Computed values

Ne (Fm-3m), at a pressure of 4 GPa by DFT (LDA) → average electron effective mass 0.69 m₀ [observed: Ne (solid, Fm-3m) at ambient pressure: electron mass = 0.5 m_e (from Wannier series of Xe impurity, impurity exciton spectra)]
AlGa5Sb4As2 (Cm) by DFT (r2SCAN) → average electron effective mass 0.04 m₀
PbHfSe3 (Pm-3m) by DFT (r2SCAN) → average electron effective mass 0.22 m₀
Ba2SiO4 (P21/m), -2.4% biaxial strain in the (100) plane by DFT (PBEsol) (remark: doubtful) → average electron effective mass 0.43 m₀
CdCa2O3 (P-3m1), at the lattice parameters of Ca2MgO3 by WC → average electron effective mass 0.42 m₀
Nb2O5 (Pmma) by TASK → average electron effective mass 0.59 m₀ [observed: Nb2O5 (α): electron mass = 4 m_e (oxygen-deficient, n-type, Seebeck effect)]
Pb2Ti4O9F2 (C2/m) by optB88-vdW → average electron effective mass 1.73 m₀
Cd2CaS3 (C2/m), at the lattice parameters of CaMg2S3 by DFT (PBEsol) → average electron effective mass 0.42 m₀